Simulation summary

* Ta2WMo in Fm-3m, V_W^{0}, 32-atom cell, from the pure elements: PET-OMat-S (machine-learned potential) energy of formation 3.1 eV